Calculated properties

Q: What does RPBE + transition-state theory with a kT/h prefactor give for a regular near-interface Si-N bond for nitrided SiO2 on polar-face 4H-SiC (1.6 Å into the amorphous SiO2 from interface 1, the Si face, (0001), of 4H-SiC against nitrided SiO2, total charge 0, reaction: Si-N + HF → Si-F + H-N) (remark: one path at one site in one model; may include a change elsewhere in the stack; not checked against measurements)?
A: The log10 of the ZPE-corrected forward rate constant in s⁻¹ at 125 °C is -2.6, the log10 of the ZPE-corrected forward rate constant in s⁻¹ at 400 °C is 4.0, the log10 of the backward rate constant in s⁻¹, including ZPE correction, at 125 °C is 0.0 and the log10 of the backward rate constant in s⁻¹, including ZPE correction, at 400 °C is 5.5.

Q: What does HISS + transition-state theory with a kT/h prefactor give for an N dangling bond (backed by two Si and one Ga) near the interface of Si3N4 on the polar faces of Al0.25Ga0.75N (1.4 Å into the amorphous Si3N4 from interface 1, the metal face, (0001), of Al0.25Ga0.75N against Si3N4, total charge 0, reaction: N-H + H′2 → N-H′ + HH′) (remark: one path at one site in one model; not checked against measurements)?
A: The log10 of the ZPE-corrected forward rate constant in s⁻¹ at 125 °C is -10.6, the log10 of the ZPE-corrected forward rate constant in s⁻¹ at 400 °C is -0.7, the log10 of the backward rate constant in s⁻¹, including ZPE correction, at 125 °C is -10.6 and the log10 of the backward rate constant in s⁻¹, including ZPE correction, at 400 °C is -0.8.

Q: What does HSE06 + transition-state theory with a kT/h prefactor give for an O₂Ge-back-bonded Ge dangling bond near the GeO2/Ge(001) interface of model 2 (1.1 Å into the amorphous GeO2 from interface 1, total charge 0, reaction: Ge-H + H′2 → Ge-H′ + HH′) (remark: one path at one site in one model; not checked against measurements)?
A: The log10 of the ZPE-corrected forward rate constant in s⁻¹ at 125 °C is -21.8, the log10 of the ZPE-corrected forward rate constant in s⁻¹ at 400 °C is -7.4, the log10 of the backward rate constant in s⁻¹, including ZPE correction, at 125 °C is -15.2 and the log10 of the backward rate constant in s⁻¹, including ZPE correction, at 400 °C is -3.5.

Task: estimate the HSE06 + transition-state theory with a kT/h prefactor result for a non-bridging O with a dangling bond, bonded to one Si, near the SiO2/Si(001) interface of model 3 (5.3 Å into the amorphous SiO2 from interface 1, total charge 0, reaction: O-H + H′2 → O-H′ + HH′) (remark: one path at one site in one model; this method missed its lab check).
Answer: log10 of the ZPE-corrected forward rate constant in s⁻¹ at 125 °C -21.9 and log10 of the ZPE-corrected forward rate constant in s⁻¹ at 400 °C -7.4

Task: estimate the r2SCAN+rVV10 + transition-state theory with a kT/h prefactor result for a non-defective Si–O bond near the monoclinic HfO2(001)/amorphous SiO2 interface (0.6 Å into the amorphous SiO2 from interface 1, total charge 0, reaction: Si-O + HCl → Si-Cl + H-O) (remark: one path at one site in one model; the bonds that change differ from those named; an end point may not be fully relaxed; not checked against measurements).
Answer: log10 of the ZPE-corrected forward rate constant in s⁻¹ at 125 °C -11.7, log10 of the ZPE-corrected forward rate constant in s⁻¹ at 400 °C -1.4, log10 of the backward rate constant in s⁻¹, including ZPE correction, at 125 °C 6.1 and log10 of the backward rate constant in s⁻¹, including ZPE correction, at 400 °C 9.1

Task: estimate the HSE06 + transition-state theory with a kT/h prefactor result for a Si dangling bond (backed by two Si and one Ge, a centre of the Pb family) near the interface of SiO2 on Si0.75Ge0.25(001) pseudomorphic to Si (0.9 Å into the Si0.75Ge0.25 from interface 1, total charge +1, reaction: Si-H → H in one of that atom's back bonds) (remark: one path at one site in one model; a carrier stays in the bands, so the reacting atoms have another charge; this method missed its lab check).
Answer: log10 of the ZPE-corrected forward rate constant in s⁻¹ at 125 °C -8.5 and log10 of the ZPE-corrected forward rate constant in s⁻¹ at 400 °C 0.5

Q: What does HSE06 + transition-state theory with a kT/h prefactor give for a Si dangling bond with three Si back-bonds in the near-interface region of Si(001) covered by HfO2 (0.7 Å into the Si from interface 2, the lower (001) face of Si against HfO2, total charge 0, reaction: Si-H + H′2 → Si-H′ + HH′) (remark: one path at one site in one model; this method missed its lab check)?
A: The log10 of the ZPE-corrected forward rate constant in s⁻¹ at 125 °C is -8.8, the log10 of the ZPE-corrected forward rate constant in s⁻¹ at 400 °C is 0.3, the log10 of the backward rate constant in s⁻¹, including ZPE correction, at 125 °C is -3.7 and the log10 of the backward rate constant in s⁻¹, including ZPE correction, at 400 °C is 3.3.

Q: What does HSE06 + transition-state theory with a kT/h prefactor give for near-interfacial oxygen vacancy in the HfO2/GaN(0001) system (4.8 Å into the amorphous HfO2 from interface 1, the Ga face, (0001), of GaN against HfO2, total charge +1, reaction: H in the O vacancy → the vacancy + H on a nearby anion) (remark: one path at one site in one model; a higher saddle may be missing; not checked against measurements)?
A: The log10 of the ZPE-corrected forward rate constant in s⁻¹ at 125 °C is -20.3, the log10 of the ZPE-corrected forward rate constant in s⁻¹ at 400 °C is -6.5, the log10 of the backward rate constant in s⁻¹, including ZPE correction, at 125 °C is 6.7 and the log10 of the backward rate constant in s⁻¹, including ZPE correction, at 400 °C is 9.5.

Q: What does r2SCAN + transition-state theory with a kT/h prefactor give for a Ge dangling bond (backed by two Si and one Ge) near the interface of SiO2 on relaxed Si0.5Ge0.5(001) (1.4 Å into the Si0.5Ge0.5 from interface 1, total charge 0, reaction: Ge• + HF → Ge-F + H) (remark: one path at one site in one model; the released atom ends up bonded, not free; not checked against measurements)?
A: The log10 of the ZPE-corrected forward rate constant in s⁻¹ at 125 °C is -6.2, the log10 of the ZPE-corrected forward rate constant in s⁻¹ at 400 °C is 1.8, the log10 of the backward rate constant in s⁻¹, including ZPE correction, at 125 °C is -0.9 and the log10 of the backward rate constant in s⁻¹, including ZPE correction, at 400 °C is 5.0.